MnTiSi₂ (space group Pmn2₁) by PET-OMat-S (machine-learned potential) → enthalpy of formation -0.5 eV/atom
SnGe3O8 (space group Immm) by vdW-DF-cx (remark: doubtful: it includes the strain energy of another functional's geometry) → enthalpy of formation -1.8 eV/atom
TaZr₃Te₈ (space group P2/m) by PET-OMat-S (machine-learned potential) (remark: doubtful: it includes the strain energy of another functional's geometry) → enthalpy of formation -0.7 eV/atom
Al₂CoRu (space group P2₁) by PET-OMat-S (machine-learned potential) → enthalpy of formation -0.4 eV/atom
Rb2CO3 (space group P63/mcm) by DFT-r2SCAN → enthalpy of formation -1.8 eV/atom; vs measured: Rb2CO3 (P21/c): formation enthalpy -1136 kJ/mol (298 K)
NbZr₃HfN₅ (space group Imm2) by DFT (LDA) (remark: doubtful: it includes the strain energy of another functional's geometry) → enthalpy of formation -2.0 eV/atom
Ta3AsP2 (space group Cm) by DFT-r2SCAN (remark: doubtful: it includes the strain energy of another functional's geometry) → enthalpy of formation -0.9 eV/atom
InAl₂ScY₂N₆ (space group C2/m) by vdW-DF-C09 (remark: doubtful: it includes the strain energy of another functional's geometry) → enthalpy of formation -1.5 eV/atom
PbSn₂Mg₃S₃Se₃ (space group Cm) by DFT-r2SCAN (remark: doubtful: it includes the strain energy of another functional's geometry) → enthalpy of formation -1.0 eV/atom
SnGeSi₄O₁₂ (space group C2) by DFT-PBE → enthalpy of formation -2.3 eV/atom
HfTiSi4 (space group Amm2) by PET-OMat-S (machine-learned potential) → enthalpy of formation -0.5 eV/atom
Nb₂Y₃La₃O₁₄ (space group Pm) by DFT-PBE (remark: doubtful: it includes the strain energy of another functional's geometry) → enthalpy of formation -3.3 eV/atom
Sn₆CuAu₂Ag₃ (space group R3̄) by LAK (remark: doubtful: it includes the strain energy of another functional's geometry) → enthalpy of formation 0.1 eV/atom
SnPb₂S₃ (space group P2₁/m) by TPSS (remark: doubtful: it includes the strain energy of another functional's geometry) → enthalpy of formation -0.5 eV/atom
AlIn₃O₆ (space group R3) by DFT-PBEsol → enthalpy of formation -2.0 eV/atom
Ta2S5 (space group Pmmn) by WC (remark: doubtful: it includes the strain energy of another functional's geometry) → enthalpy of formation -0.8 eV/atom